Crystal  Symmetry  Method  Remark  Energy of mixing from NaInH4 and NaAlH4 in the Cmcm structure [meV/atom]
Na2AlInH8  Amm2  hybrid DFT (HSE06)  doubtful: it includes the strain energy of another functional's geometry  2.344